First-principles data

Calculations on SrRaSTe (R3m, No. 160) with GGA-PBEsol yield a static dielectric constant ε0 of 13.3.
With MS1, we obtain for TaLuSe4 (P2/c, No. 13) (at 2 GPa) a theoretical direct gap Eg,dir of 0.697 eV.
With RPA@r²SCAN, we obtain for InSr (Pm-3m, No. 221) a relative energy vs. the R-3m polymorph of -107.0 meV atom⁻¹.
Calculations on IrCo8 (I4/mmm) (at 12 GPa) with GGA-PBEsol yield a net magnetic moment μ of 1.37 μB per atom.